Computed values

Calculations on a polar o-phase (Pca21) ZrO2 (110) film with 8 layers of metal ions and vacuum on both sides (polar axis c, with 3 HF taken up on each face per 37 Å² cell) with r2SCAN+rVV10 (remark: not checked against measurements) yield a surface energy per unit area (mean of both faces, relative to the crystal and free HF at 0 K) of -0.97 J m⁻², a formation energy relative to monoclinic P21/c bulk and gas-phase HF at 0 K of -246.7 meV per cation, an E(parent bulk) − E(monoclinic P21/c bulk) of 34.8 meV per cation and a ΔE per adsorbed HF with respect to the clean film (negative when adsorption is favored) of -2.208 eV. With dielectric-dependent range-separated hybrid r2SCAN, we obtain for substitutional defect Al_In in an unsupported InSe sheet one monolayer thick (remark: the defect holds the carrier little better than the perfect sheet does; a charge is only barely stable; such values missed their lab check) a (2+/+) double donor level above the valence band of -0.11 eV, a (2+/+) double donor level below the conduction band of 3.28 eV, a vacuum-referenced (+2/+1) charge transition level of -7.05 eV, a (+/0) donor level above the valence band of 0.30 eV, a donor ionization energy (+/0) of 2.88 eV and a vacuum-referenced (+1/0) charge transition level of -6.64 eV. With PBEsol on rescaled r2SCAN geometries, we obtain for a free-standing 0.67 nm thick (110) film of Rh (Fm-3m) (5 atomic layers) (remark: not checked against measurements) an energy per atom relative to the bulk crystal at 0 K of 0.717 eV per atom and an effective surface energy γ_eff at 0 K (excess energy per nominal area) of 2.84 J m⁻². With transition-state theory on HSE06-D3(BJ)//r2SCAN+rVV10, we obtain for the reaction N-H* + HfCpCl3 → N-Hf(C5H5)Cl2* + HCl (HfCpCl3 = trichloro(cyclopentadienyl)hafnium) at a full inhibitor layer of acetylacetone (enol) (bound by Hacac + NH2* → C5H7O2* + NH3; 3.4 per nm²) on amorphous Si3N4 with 4.3 NH2 and 4.3 NH per nm² (1.16 nm² cell, gas at 10 Pa) (remark: not checked against measurements; from a constrained structure, not a true saddle; its edge-sharing tetrahedra may be unusually reactive; one patch of a glass that a learned potential made; the slab has a lower form; with estimated vibrations) a log10 k_fwd (k_fwd in s⁻¹, adsorbed reactant) at 250 °C of -46.9. With r2SCAN+rVV10, we obtain for MoOCl4 adsorbed on a full inhibitor layer of ethanol (bound by EtOH → C2H5O* + ½ H2; 6.7 per nm²) on bare TiN(100) surface (1.78 nm² cell) (remark: the adsorbed precursor is ionized, so this holds only at about one per cell) a smallest separation between an O atom of the molecule and an H atom of an inhibitor of 2.19 angstrom, a height of the precursor Mo atom above the topmost heavy atom of the undisturbed layer of 2.6 angstrom and an adsorbate net charge from Bader analysis of -0.84 e. With r2SCAN+rVV10, we obtain for a surface Ni atom (bonded to 5 Si, and to Ga of the adsorbate; 0.1 Å below the adsorbate-free surface's top heavy atom) beside intact adsorbed GaMe3 on clean NiSi(010) (Pnma setting, b the shortest axis) (coverage 0.89 per nm²) (remark: the thin slab distorts; the surface is metastable, as it has a lower form; at best metastable, as a reacted form is lower) a shortest Ni–Si bond of 2.29 angstrom, a longest Ni–Si bond length of 2.66 angstrom and a Ni–Ga bond length to the adsorbate of 2.53 angstrom. With RPBE//rev-vdW-DF2, we obtain for the reaction 3 Ir(acac)3(g) + 5 SiH3CH3(g) → Ir3Si5(s) + 9 CH3CHCH2(g) + 9 CH2CO(g) + 1/4 C2H4(g) + 9/2 CO2(g) + 10 H2(g) (acac: acetylacetonate) (remark: this method missed its lab check, putting depositions too far uphill) an electronic reaction energy ΔE_r of 5.49 eV, a Gibbs reaction energy at 200 °C, all gases at 1 bar each of -14.92 eV, a Gibbs reaction energy at 300 °C, all gases at 1 bar each of -18.67 eV and a Gibbs reaction energy at 400 °C, all gases at 1 bar each of -22.41 eV. Calculations on CH3C(O)CHC(CH2)O* → CH3C(O)CHCCH2* + O* on the Sc/Si-terminated ScSi(010) surface (lattice constants c < a < b) with RPBE//rev-vdW-DF2 (remark: the program warned about an electronic state) yield an E_a from the adsorbed reactant of 1.56 eV. With HSE06 (partly with r2SCAN force constants) + T-matrix and Boltzmann transport, we obtain for N at the As position (N_As) in GaAs (neutral, 1e20 defects/cm³) (remark: the same calculation in r2SCAN missed its lab check) a LTC at room temperature with the defect modelled solely by its mass difference ΔM of 39.2 W/(m·K) and a lattice thermal conductivity at room temperature with defect scattering from force-constant changes only of 36.0 W/(m·K). Calculations on the removal of one surface atom as SiH4(g) on 4H-SiC(0001), with one H on each top Si atom, after adsorbing 12.2 H per nm² (0.98 nm² cell) with RPBE//r2SCAN+rVV10 (remark: not checked against measurements; a rebuilt layer, which a real surface needn't reach; an upper bound; on the hexagonally stacked one of this polytype's two terraces) yield an energy required for removal at the least strongly held site found, any ligands being taken from the surface of 1.66 eV. Calculations on a Ga atom (with a share of the trapped electrons; neighbours O at 1.90, 1.92 and 1.94 Å; nearest metal Ga at 2.55 Å; 2.93 Å from the defect) at interstitial H (charge -1; as a hydroxyl; nearest metals Zn at 2.5 Å, Zn at 2.7 Å, Zn at 2.8 Å, Ga at 2.9 Å and Ga at 3.0 Å) in amorphous Ga-Zn oxide (Ga:Zn = 1:2) with LAK ΔSCF on r2SCAN geometries (remark: not checked against measurements; a learned potential made the glass; it may ionize in a larger cell; metals trap two of the electrons, and in HSE06 such forms are almost never as stable as charge +1; without the cell's charged background, about 0.2 eV higher per unit of positive charge) yield a core-electron binding energy shift ΔCEBE of Ga 2p from the Ga mean in the defect-free film of -1.29 eV. With PBEsol on rescaled r2SCAN geometries, we obtain for a free-standing 0.51 nm thick (10-10) film of WC (P-6m2) (4 atomic layers, unlike faces with the top one C-terminated) (remark: not checked against measurements) an energy per atom relative to the bulk crystal at 0 K of 1.038 eV per atom and an effective surface energy γ_eff at 0 K (excess energy per nominal area) of 4.05 J m⁻². With r2SCAN meta-GGA, we obtain for a metal with a share of the trapped electrons at an O vacancy (charge 0) in amorphous gallium zinc oxide with an atomic Ga:Zn ratio of 1:5 (remark: such values missed their lab check; a learned potential made the glass) an arithmetic mean of the unsigned ⁷¹Ga quadrupole couplings C_Q (eQV_zz/h) at 4 such gallium sites of 14.4 MHz, a smallest absolute ⁷¹Ga NQCC (C_Q) across 4 sites where that atom is Ga of 9.1 MHz, a maximum absolute ⁷¹Ga quadrupolar coupling constant C_Q among 4 sites where that atom is Ga of 17.5 MHz and a 1σ dispersion of the absolute quadrupole coupling constant C_Q of gallium-71 over 4 sites occupied by gallium of 3.7 MHz. With r2SCAN-D4/SMD//B3LYP-D4, we obtain for the Si–H bond-breaking reaction of Si(OH)F2-H with HF in water (3 further explicit waters, etchant at 1 mol/L, an alternative to the lowest path found, associative path) (remark: this method missed its lab check) a Gibbs energy of activation at 25 °C taken as the largest increase from the reactants or any preceding minimum of 49.6 kJ mol⁻¹. With r2SCAN+rVV10, we obtain for Co_4 adsorbed on F-covered α-cristobalite SiO2(101) (4.9 F/nm²) (unreacted with the surface) (remark: this method missed its lab check; rests on an intact structure that is metastable against reacting with the surface; the flat form isn't level) an energy of the heaped or upright form less the flat-lying form of -0.27 eV. With scalar-relativistic r2SCAN, we obtain for an isolated pair of neutral Al and Cu atoms (lowest electronic state found, relative to the separate atoms) (remark: not checked against measurements) an energy relative to the separated atoms at R = 0.5 Å of 741.7 eV, an energy relative to the separated atoms at R = 0.6 Å of 428.3 eV, an energy relative to the separated atoms at R = 0.7 Å of 257.2 eV, an energy relative to the separated atoms at R = 0.8 Å of 150.9 eV, an energy relative to the separated atoms at R = 0.9 Å of 89.00 eV and an energy relative to the separated atoms at R = 1 Å of 53.82 eV. With r2SCAN meta-GGA, we obtain for the Ru interstitial (Ru_i) in monoclinic HfO2 (in its lowest form at each charge) (remark: not checked against measurements) an algebraically smallest eigenvalue of P_ij, the elastic dipole tensor, in the 0 charge state (positive if the crystal expands) of 5.5 eV, a second-largest principal component of the elastic dipole tensor for charge state 0 (positive if the defect expands the lattice) of 9.5 eV and a highest principal component of the elastic dipole tensor, P_max (charge state 0, positive for expansion of the host) of 22.3 eV. Calculations on one N2 molecule in amorphous Al2SiO5 (at one cell's lowest site, centred 2.6 Å from the nearest atom of the undisturbed glass, closest contact N to O 2.67 Å) with r2SCAN+rVV10 (remark: not checked against measurements; a learned potential made the glass) yield a solution energy E_sol (gas-phase reference, negative = bound) of 0.07 eV and a zero-point energy (ZPE) contribution to the energy of solution of 0.05 eV. Calculations on the reaction Si-O + H2O → Si-OH + H-O of one molecule with one Si-O bond in Si27C18O45H54 supercell representing low-k OSG (SiCOH) with 2 terminal methyls per 3 Si (at one 1.61 Å bond picked for a low transition state, with the attacked Si bonded to 4 O, and the leaving O to 2 Si at an angle of 133° to the bond) with r2SCAN+rVV10 (remark: not checked against measurements; the glass is a bond-switching model) yield an energy of the molecular precursor state relative to the gas-phase molecule plus the empty glass of -0.25 eV. With HSE06 at r2SCAN's lattice, we obtain for a H–N defect pair (H_i–N_O) in beta-Ga2O3 (C2/m) (charge 0, at a 3-fold site of O, Cs symmetry, local vibrational mode: the highest of 3, mainly a stretch of N-H) a harmonic wavenumber ν̃ of 3257 cm-1. With harmonic transition-state theory on optB88-vdW//rev-vdW-DF2, we obtain for CF2C(O)O(ads) → CFC(O)O(ads) + F(ads) on the Cu(111) surface (remark: the same calculation in rev-vdW-DF2 missed its lab check on barriers) a log10(k_f/s⁻¹) at 200 °C of 6.6, a log10(k_f/s⁻¹) at 300 °C of 7.8, a log10(k_f/s⁻¹) at 400 °C of 8.7 and a 300 °C reverse rate constant per site at unit coverages, log10(k/s⁻¹) of 7.8. Calculations on O-site N in amorphous In-Zn mixed oxide ([In]:[Zn] = 1:3) (mean over sites) with HSE06 (relaxed in HSE06) (remark: a learned potential made the glass; not checked against measurements, and a related check on crystals missed; the RPA puts such levels lower in energy) yield a (+/−) transition level below the conduction band of 0.65 eV. With r2SCAN on r2SCAN+rVV10 geometries, we obtain for reacted PH3 (split into PH2 (on Co) and H (on Co)) on bare Co(0001) (coverage 1.19 per nm²) (remark: other products may be lower) a work function after adsorption of 4.52 eV. With PBEsol ΔSCF on r2SCAN+rVV10 geometries, we obtain for a surface Ru atom (bonded to 6 Al and 4 Ru, and to N of the adsorbate; 0.2 Å above the adsorbate-free surface's top heavy atom) beside intact adsorbed MeNH2 on bare RuAl(110) surface (coverage 1.00 per nm²) (remark: its lab check passed, but had no case like this) a XPS chemical shift of Ru 3d5/2 from the substrate component of 0.23 eV. With r2SCAN with half a core hole, we obtain for an O atom (of a hydroxyl; neighbours Ga at 2.15 Å (which has 5 O), In at 2.16 Å (5 O); H at 0.967 Å; 0.97 Å from the defect) at interstitial H (charge +1; as a hydroxyl; nearest metals Ga at 2.6 Å, In at 2.6 Å, In at 2.6 Å, In at 3.0 Å and Zn at 3.2 Å) in amorphous In-Ga-Zn oxide (In:Ga:Zn = 3:1:1) (1 eV broadening, energy scale calibrated to ZnO's measured peak) (remark: not checked against measurements; a learned potential made the glass) a maximum cross-section σ_max of the 1st of 4 O K-edge absorption peaks of 0.87 Mb, an O K-edge XAS intensity at the top of peak 2 of 4 (as a cross section) of 1.10 Mb, an O K-edge XAS peak height (absolute cross section, 3rd of 4 peaks) of 0.99 Mb and an oxygen K-edge X-ray absorption cross section at peak 4 of 4 of 0.46 Mb. Calculations on orthorhombic Y2Ni3Si5 (Ibam) (r2SCAN structure, axes c < a < b) with DFT (PBEsol) yield a specific Sharvin conductance, (111) plane of 0.325 ×10¹⁵ S/m². Calculations on the reaction BuSH → C4H9S* + H* (by C-H scission; BuSH = butanethiol) on bare C54-phase TiSi2(001) (1.57 nm² cell) with RPBE//r2SCAN+rVV10 (remark: r2SCAN+rVV10 missed its lab check on barriers; other bonds change too; the slab has a lower form) yield an activation barrier from the adsorbed state of 1.21 eV and an E_TS − E(separated reactants) of 0.98 eV. Calculations on the band of the Si-H stretch of SiH2 bonded to C and Ge (2 modes per cell) at the reacting site after the step SiH3CH3(g) → SiH2CH3* + H* (at two bonded surface atoms (bare Ge and bare Ge)) on Ge(110) covered with hydrogen except at the reacting site (1.4 nm² cell) with r2SCAN+rVV10 (remark: not checked against measurements; this method's intensities are noisy on Si and Ge, and weak ones by twofold or more; the product may have lower forms) yield an I_IR per cell (E ⊥ surface) of 3.0 km/mol. With scalar-relativistic MP2, we obtain for the scandium–indium neutral-atom pair in isolation (lowest electronic state found, classical scattering by the repulsive part of the potential, by centre-of-mass energy) (remark: not checked against measurements; less sure, as one determinant describes the pair poorly) a diffusion cross-section Q⁽¹⁾ at E = 100 eV of 4.51 Å², a diffusion cross-section Q⁽¹⁾ at E = 300 eV of 2.67 Å², a diffusion cross-section Q⁽¹⁾ at E = 1000 eV of 1.41 Å² and a diffusion cross-section Q⁽¹⁾ at E = 3000 eV of 0.714 Å². Calculations on the P interstitial (P_i) in cubic CdS (F-43m) with DD-RSH-CAM (remark: a lower state may be missing; this method missed its lab check) yield a (+/0) donor level above the valence band of 1.82 eV and a donor ionization energy (+/0) of 0.86 eV. Calculations on wurtzite-structure Al0.75Sc0.25N with 8.33% of its cation sites occupied by La ((0001) film at -3% biaxial strain, one quasi-random Al32Sc12La4N48 cell) with r2SCAN+rVV10 (remark: not checked against measurements) yield an a lattice parameter of 3.193 angstrom and a c of 5.241 angstrom. With RPBE//r2SCAN+rVV10, we obtain for the reaction GaCl2* + F* + HCl(g) → GaCl3* + HF(g) at a top Ga atom (originally bonded to 5 F) on 5-coordinated surface site of GaF3 (01-12) (2.01 nm² cell) (remark: not checked against measurements; a state may be metastable) a ΔE of ligand uptake of -0.14 eV.